First-principles data

Mg4HgTe5 (R-3m); HSE; electronic density of states near the Fermi level (within about 0.2 eV) 0.117 states/eV per atom